DFT results

Formula & Symmetry & Case & Method & Isotropic ¹⁴N hyperfine coupling a [MHz] & Axial ¹⁴N hyperfine coupling b (A∥ = a + 2b) [MHz] & Quadrupole coupling eQVzz/h of ¹⁴N [MHz] & Field-gradient asymmetry η & Net spin on the atom (in its Voronoi cell) [electrons] & Net s spin on the atom (in its PAW sphere) [electrons] \\
\hline
beta-N$_4$Si$_3$ & P6$_3$/m & oxygen–magnesium complex ($\mathrm{O_{N}}$–$\mathrm{Mg_{Si}}$), charge +1, spin 1, on the N site with 3 Si at a mean 1.74 Å, about C1 symmetry, nucleus: N with 2 Si at 1.74 Å and 1 Mg at 1.97 Å, with the most spin & hybrid DFT (HSE06) & 11.9 & 17.6 & 4.75 & 0.66 & 0.731 & 0.018 \\